Computed values

Q: What does r²SCAN+rVV10 give for Ba2ScHfSe6 (Fm-3m)?
A: The number of electrons in occupied 5p states per Ba atom is 6.0, the centre of gravity of the occupied Ba 5p states with respect to the Fermi energy is -13.16 eV, the number of electrons in occupied 3d states per Sc atom is 1.8, the number of electrons in occupied 5d states per Hf atom is 2.8, the number of electrons in occupied 4p states per Se atom is 4.9 and the centre of gravity of the occupied Se 4p states with respect to the Fermi energy is -2.11 eV.

Q: What does r²SCAN give for Sc3ON2 (Immm)?
A: The number of electrons in occupied 3d states per Sc atom is 1.5, the centre of gravity of the occupied Sc 3d states with respect to the Fermi energy is -4.27 eV, the number of electrons in occupied 2p states per O atom is 5.0, the centre of gravity of the occupied O 2p states with respect to the Fermi energy is -6.62 eV, the number of electrons in occupied 2p states per N atom is 4.3 and the centre of gravity of the occupied N 2p states with respect to the Fermi energy is -4.44 eV.

Task: estimate the r²SCAN result for Sr2Ir4AlGe3 (P-4m2).
Answer: number of electrons in occupied 4p states per Ge atom 2.9 and centre of gravity of the occupied Ge 4p states with respect to the Fermi energy -4.02 eV

Task: estimate the r²SCAN result for ScPO4·2H2O (P21/c).
Answer: number of electrons in occupied 2p states per O atom 5.0 and O 2p-band center vs. VBM (occupied states) -2.73 eV

Task: estimate the r²SCAN+U result for Cu2K2TeO6 (C2/m).
Answer: number of electrons in occupied 5p states per Te atom 1.3, Te 5p-band center vs. VBM (occupied states) -5.35 eV, number of electrons in occupied 2p states per O atom 5.1 and O 2p-band center vs. VBM (occupied states) -2.57 eV

Task: estimate the r²SCAN result for skutterudite Ru4CeAs12.
Answer: number of electrons in occupied 5d states per Ce atom 2.0, number of electrons in occupied 4f states per Ce atom 1.2, centre of gravity of the occupied Ce 4f states with respect to the Fermi energy -0.70 eV, number of electrons in occupied 4d states per Ru atom 7.4, centre of gravity of the occupied Ru 4d states with respect to the Fermi energy -2.23 eV and number of electrons in occupied 4s states per As atom 1.6

Task: estimate the r²SCAN result for ZnH2S2O8 (P21/c).
Answer: number of electrons in occupied 2p states per O atom 4.9 and O 2p-band center vs. VBM (occupied states) -3.18 eV

Q: What does r²SCAN give for Au3Sr (Pnma)?
A: The number of electrons in occupied 5d states per Au atom is 9.8 and the centre of gravity of the occupied Au 5d states with respect to the Fermi energy is -4.38 eV.

Task: estimate the r²SCAN result for Zn3Pt2Sc3 (P-62m).
Answer: number of electrons in occupied 3d states per Sc atom 2.0, centre of gravity of the occupied Sc 3d states with respect to the Fermi energy -2.42 eV, number of electrons in occupied 5d states per Pt atom 9.1, centre of gravity of the occupied Pt 5d states with respect to the Fermi energy -3.93 eV, number of electrons in occupied 3d states per Zn atom 10 and centre of gravity of the occupied Zn 3d states with respect to the Fermi energy -7.34 eV

Task: estimate the r²SCAN+rVV10 result for La6GeAs5 (C2/m).
Answer: number of electrons in occupied 5d states per La atom 2.0, number of electrons in occupied 4f states per La atom 0.1, centre of gravity of the occupied La 4f states with respect to the Fermi energy -1.02 eV, number of electrons in occupied 4s states per Ge atom 1.5, centre of gravity of the occupied Ge 4s states with respect to the Fermi energy -7.01 eV and number of electrons in occupied 4p states per Ge atom 3.0

Task: estimate the r²SCAN result for CoSi2 (Cmce).
Answer: number of electrons in occupied 3d states per Co atom 8.1, centre of gravity of the occupied Co 3d states with respect to the Fermi energy -2.30 eV, number of electrons in occupied 3p states per Si atom 2.8 and centre of gravity of the occupied Si 3p states with respect to the Fermi energy -4.64 eV

Q: What does r²SCAN give for IrLaPH (P4/nmm)?
A: The number of electrons in occupied 5d states per La atom is 2.1, the centre of gravity of the occupied La 5d states with respect to the Fermi energy is -3.40 eV, the number of electrons in occupied 4f states per La atom is 0.2, the centre of gravity of the occupied La 4f states with respect to the Fermi energy is -2.19 eV, the number of electrons in occupied 5d states per Ir atom is 7.7 and the centre of gravity of the occupied Ir 5d states with respect to the Fermi energy is -4.17 eV.

Task: estimate the r²SCAN result for InZnYCa (P4mm).
Answer: number of electrons in occupied 5p states per In atom 2.7 and centre of gravity of the occupied In 5p states with respect to the Fermi energy -1.75 eV

Task: estimate the r²SCAN result for Ni2ScB2 (I4/mmm).
Answer: number of electrons in occupied 3d states per Sc atom 1.9, centre of gravity of the occupied Sc 3d states with respect to the Fermi energy -2.96 eV, number of electrons in occupied 3d states per Ni atom 8.7, centre of gravity of the occupied Ni 3d states with respect to the Fermi energy -2.80 eV, number of electrons in occupied 2p states per B atom 2.8 and centre of gravity of the occupied B 2p states with respect to the Fermi energy -3.87 eV

Q: What does r²SCAN+U give for CrAsO4 (I41md)?
A: The number of electrons in occupied 3d states per Cr atom is 4.0, the Cr 3d-band center vs. VBM (occupied states) is -2.56 eV, the number of electrons in occupied 4s states per As atom is 0.7, the As 4s-band center vs. VBM (occupied states) is -10.86 eV, the number of electrons in occupied 4p states per As atom is 1.2 and the As 4p-band center vs. VBM (occupied states) is -7.03 eV.

Task: estimate the r²SCAN+rVV10 result for ScY2La3Te6 (C2/m).
Answer: number of electrons in occupied 5s states per Te atom 1.6, centre of gravity of the occupied Te 5s states with respect to the Fermi energy -12.59 eV, number of electrons in occupied 5p states per Te atom 4.5 and centre of gravity of the occupied Te 5p states with respect to the Fermi energy -4.32 eV